Simulation summary

PdNi3GeSi3 [Pm], +1% uniaxial strain along [010] by PBE -> volume 13 Å³/atom
CoPtNi$_{2}$Si$_{4}$ [Pm], (001) plane strained biaxially by +2.4% by GFN1-xTB (tight binding) (remark: doubtful: it relaxed to a cell whose proportions differ from the given one's by over 8%) -> energy relative to the unstrained cell 8.742 meV/atom, mean in-plane stress, positive in tension 4.064 GPa